First-principles data

| Compound | Symmetry | Case | Functional | Remark | Surface energy [J/m²] |
|---|---|---|---|---|---|
| Cu₄TiTe₄(210) surface | P4̄3m, #215 | - | DFT-r2SCAN | - | 0.5 |
| In₂V₂O₇(331) surface | Fd3̄m, #227 | - | r²SCAN+U+rVV10 | - | 1.2 |
| BiSbO₄(101) surface | I4₁/a, #88 | - | DFT-r2SCAN | - | 0.3 |
| Hf2GaSb3 | P-4m2 | (001) surface | r²SCAN+rVV10 | - | 1.1 |
| Zn₃In₂Te₆(022̄1) surface | R3, #146 | - | r²SCAN+rVV10 | may be polar | 0.5 |
| Fe₃Co₄Ge(001) surface | P4/mmm, #123 | - | DFT-r2SCAN | - | 2.4 |
| SbSeI(102) surface | Pnma, #62 | - | r²SCAN+rVV10 | - | 0.2 |
| Zr6CoAs2 | P-62m | (11-20) surface, no spin | r²SCAN+rVV10 | - | 1.9 |
| ordered Zr₀.₅Ti₀.₅Si(120) surface | Pmn2₁, #31 | - | DFT-r2SCAN | - | 1.6 |
| Ta₅GeSi₂(211) surface | I4/mcm, #140 | - | DFT-r2SCAN | - | 2.6 |
| β-Ga2Se3 | Cc | (100) surface | r²SCAN+rVV10 | may be polar | 0.6 |
| scheelite-type CaWO₄(114) surface | - | - | DFT-r2SCAN | - | 0.7 |
| NaTbO2 | R-3m | (10-14) surface | DFT-r2SCAN | - | 0.8 |
| MnCo3Si4 | R3 | (21-31) surface | DFT-r2SCAN | - | 2.2 |
| Zr₂ZnAs(012) surface | P2₁/m, #11 | - | DFT-r2SCAN | - | 1.5 |
| Nb₄Al₂C(110) surface | Fd3̄m, #227 | - | DFT-r2SCAN | - | 2.4 |
| Hf₂Zr₃N₄(203̄) surface | C2/m, #12 | - | DFT-r2SCAN | - | 1.7 |
| LiPd₂Ag₃(001) surface | P4/mmm, #123 | - | DFT-r2SCAN | - | 1.0 |
| Tb2Zn2Ga3 | Cmcm | (101) surface | DFT-r2SCAN | - | 1.3 |
| La₃Pd₂Tl₃(101̄0) surface | P6̄2m, #189 | - | r²SCAN+rVV10 | - | 1.1 |
| WMoNiP₃(401) surface | C2/m, #12 | nonmagnetic calculation | DFT-r2SCAN | - | 1.7 |
| Zn2Sn2Sb3As | C2 | (111) surface | r²SCAN+rVV10 | - | 0.6 |
| cementite-type Pd₃P(021) surface | - | - | DFT-r2SCAN | - | 1.3 |
| Sc₂RuAg(311) surface | Fm3̄m, #225 | - | r²SCAN+rVV10 | - | 1.9 |